DFT results

- amorphous In-Ga-Zn oxide (In:Ga:Zn = 2:3:1), Ga atom (bonded to 5 O; 3.43 Å from the defect) at an O vacancy holding two H (charge +2; as one H on metal and a hydroxyl; the missing O was bonded to 1 In, 2 Ga and 1 Zn; nearest metals Ga at 1.8 Å, Ga at 2.3 Å, In at 2.4 Å, Zn at 2.8 Å and Ga at 3.4 Å): HSE06 on r2SCAN geometries (remark: such values missed their lab check; a learned potential made the glass; the sign means little, as η is near 1) gallium-71 quadrupolar coupling C_Q 14.2 MHz
- F at an interstitial site in amorphous In-Ga-Zn oxide (In:Ga:Zn = 1:1:4 at. ratio), EF at the CBM, referenced to ½F2: HSE (remark: a learned potential made the glass; not checked against measurements) SD of E_form over sites (charge state -1) 0.23 eV
- amorphous phase of As2Se3, reaction As-As + HF → As-F + H-As of one molecule with one As-As bond, at one 2.46 Å bond picked as typical, with the attacked As bonded to 2 Se and 1 As, and the leaving As to 2 Se and 1 As at angles of 88° and 105° to the bond, at the transition state: r2SCAN+rVV10 (remark: a learned potential made the glass; the highest of 2 saddles) Bader effective charge of the As being attacked 0.59 e, net atomic charge of the leaving As from Bader analysis 0.37 e, Bader charge of the molecule-derived F -0.71 e, QTAIM charge of the transferred H atom 0.20 e
- porous organosilica glass (SiCOH) with Me/Si = 2/3 (simulation cell: Si27C18O45H54), reaction Si-CH3 + HBr → Si-Br + CH4 of one molecule with one Si-CH3 bond, for one 1.84 Å Si–C bond selected for low transition-state energy, attacked Si coordinated by 3 O and 1 C, leaving C by 3 H and 1 Si, at 111°, 111° and 112° to the breaking bond: r2SCAN+rVV10 (remark: barely checked against measurements; the glass is a bond-switching model; probably about 0.2 eV too low, to judge by coupled cluster on molecules) saddle-point energy (isolated molecule + pristine glass taken as zero) 1.24 eV, transition-state energy above the molecule's lowest state beside the bond 1.66 eV
- alpha-Al2O3 in R-3c, silver-on-aluminum substitution, charge +1, spin 1/2, about C1 symmetry, nucleus: O with 3 Al at 1.86 to 1.99 Å and 1 Ag at 1.96 Å, 1.96 Å from the atom with the most spin: r2SCAN on HSE06 geometries (remark: in a test radical the isotropic part was over 25% off the all-electron value) ¹⁷O hyperfine coupling (Axx + Ayy + Azz)/3 -11.8 MHz, ¹⁷O anisotropic hfi parameter (A∥ − a)/2 -4.87 MHz
- Si in Fd-3m, interstitial Al at the perfect 60° dislocation, Burgers vector 1/2⟨110⟩, line along ⟨110⟩, glide plane (111), core structure: glide set, with a 5/7 ring and its core atoms paired along the line, one defect per 15.4 Å of line: HSE06 on r2SCAN geometries (remark: the same calculation in r2SCAN missed its lab check) dislocation binding energy for a Fermi level 0.23 eV above the valence band maximum, positive if attractive 1.53 eV, dislocation binding energy for a Fermi level 0.73 eV above the valence band maximum, positive if attractive 1.53 eV
- amorphous InGaZnO_x (In/Ga/Zn molar ratio 2/1/1), O atom (bonded to 2 In, 1 Ga and 1 Zn; 2.75 Å from the defect) at an O vacancy holding one H (charge -1; as H on metal; the missing O was bonded to 1 In, 2 Ga and 1 Zn; nearest metals Ga at 1.6 Å, Ga at 1.6 Å, Zn at 2.1 Å, In at 2.1 Å and In at 3.7 Å): LAK on r2SCAN geometries (remark: such values missed their lab check; a learned potential made the glass; it may ionize in a larger cell; metals trap two of the electrons, and in HSE06 such forms are almost never as stable as charge +1) ¹⁷O C_Q 2.23 MHz
- BAs (F-43m) with Sn on 1.56% of the B sites (5.7×10²⁰ cm⁻³), periodic array of neutral dopants, at the undoped r2SCAN lattice, no spin-orbit coupling: HSE06 on r2SCAN geometries (remark: not checked against measurements) Fermi level position with respect to the conduction band edge (EF − Ec) 0.178 eV
- Zn on the Ti site at the (131) twin boundary in C54 TiSi2, solute coverage of one atom per 0.73 nm², a < b < c setting: r²SCAN (remark: not checked against measurements) Rice-Wang change in work of separation per solute atom, solute left in its as-cleaved position (negative if embrittling) -0.53 eV, ΔW_sep per unit area, no solute redistribution after cleavage -0.12 J/m², free surface segregation energy E_seg (bulk TiSi2 substitutional reference, solute not moved from its as-cleaved site, exothermic negative) -1.20 eV
- cubic Y2O3, oxygen–aluminum complex (O_i–Al_Y), charge 0, C1 symmetry, local vibrational mode: the 2nd highest of 2, mainly a stretch of O-Al: r²SCAN (remark: may lie within the host's longitudinal optical band) squared amplitude of the normalised mass-weighted eigenvector on one O atom at a distance of 1.84 Å from the defect Al 0.49, proportion of the vibrational mode's kinetic energy localised on the aluminum of the defect 0.17
- amorphous In-Zn oxide (In:Zn = 1:1), In atom (with a share of the trapped electrons; neighbours O at 2.12, 2.23, 2.36 and 2.39 Å; nearest metal Zn at 2.63 Å; 1.79 Å from the defect) at an O vacancy with one H 4.1 Å away (charge -1; as H on metal; the missing O was bonded to 2 In and 2 Zn; the metals nearest to the vacant site are Zn at 1.6 Å, In at 1.8 Å, In at 2.5 Å, In at 3.1 Å and Zn at 3.3 Å): LAK on r2SCAN geometries (remark: such values missed their lab check, which had only other elements; a learned potential made the glass; metals trap two of the electrons, and in HSE06 such forms are almost never as stable as charge +1) ¹¹⁵In quadrupolar coupling constant C_Q -329 MHz, asymmetry parameter of the nuclear quadrupole interaction 0.53
- Si2CN4 in Aea2, Rh on C's site: r²SCAN (remark: the spin is unsure) unpaired-electron count n_unp at a net charge of +1 0.0, unpaired-electron count n_unp at a net charge of -2 1, unpaired-electron count n_unp at a net charge of -3 2, unpaired-electron count n_unp at a net charge of -4 1, on-site magnetic moment of Rh in the -2 charge state, integrated over the PAW sphere 0.57 μ_B, on-site magnetic moment of Rh in the -3 charge state, integrated over the PAW sphere 1.22 μ_B
- TaN in P-6m2, Cl migration by the interstitial mechanism, at rest Cl takes a site of N and pushes that atom out, at the highest saddle for diffusion in three dimensions, Cl next to 1 N, host N displaced off the lattice sites: r²SCAN net Bader charge of chlorine -0.52 e, V_Bader(Cl) 11.0 Å³
- a-SiO2 (4.1 OH/nm²), band of the C-C stretch of CH3 bonded to C (mixed with the C-C stretch of CH2 bonded to C and Si; one mode per cell) at the reacting site after the step O-H* + O-Si(nPr)Cl2* → (O)2Si(nPr)Cl* + HCl (earlier: Si(nPr)Cl3 binds at O-H and loses Cl as HCl), cell area 1.5 nm²: GGA-PBEsol (remark: not checked against measurements; one small patch, and a learned potential made the glass; the product may have lower forms; rough, from few k-points) IIR per cell (in-plane, x + y) 19 km/mol
- GaAl3P4 in P-43m, I on P's site, an ordered alloy: r2SCAN with HSE06 band edges ZPL position for hole capture by a center of charge 0 1.69 eV, reorganization energy for hole capture by the q = 0 defect 0.24 eV, mean phonon energy ħω for hole capture at q = 0 34 meV, classical hole capture barrier from the configuration coordinate diagram (initial charge 0) 2.15 eV, PL FWHM (300 K, hole capture, initial charge 0) 0.28 eV
- monoclinic ZrO2 in P21/c, Si on Zr's site next to Y on Zr's site, charge 0, spin 1/2, about C1 symmetry, nucleus: Zr with 7 O at 2.03 to 2.28 Å, 4.24 Å from the atom with the most spin: HSE (remark: a lower, rearranged state exists; the isotropic part is numerically unsure by about 3 MHz; the isotropic part lacks core polarization) smallest-magnitude principal value of the ⁹¹Zr hyperfine tensor -20.6 MHz, intermediate-magnitude principal value of the ⁹¹Zr hyperfine tensor -20.9 MHz, largest-magnitude principal value of the ⁹¹Zr hyperfine tensor -38.3 MHz